DFT results

At the DFT (r2SCAN) level, a neutral N vacancy in Li6PuZr2N6 in P-31m, No. 162 shows a total magnetic moment change ΔM upon vacancy formation of 1 μB.

According to DFT (r2SCAN), a neutral O vacancy in SrTaO3 in Pnma, No. 62 has a total magnetic moment change ΔM upon vacancy formation of 0.00 μB.

At the DFT (r2SCAN) level, a neutral O vacancy in Tl2Ir2O7 in Imma, No. 74 shows a total magnetic moment change ΔM upon vacancy formation of -7.24 μB.

At the r2SCAN+U level, a neutral Mo vacancy in YMoO3 in Pnma, No. 62 shows a total magnetic moment change ΔM upon vacancy formation of 0.00 μB.